With rev-vdW-DF2, we obtain for the band of the Si-O stretch of OH bonded to Hf and Si (one mode per cell) at the reacting site before the step O-HfCl3* + H2O2 → O-HfCl2(OOH)* + HCl (earlier: HfCl4 binds at O-H and loses Cl as HCl) on α-cristobalite SiO2(101) with 4.9 single silanols per nm² (1.6 nm² cell) (remark: such values missed their lab check in r2SCAN+rVV10; less sure, as it couples to atoms that were held) a harmonic vibrational frequency of 799 1/cm.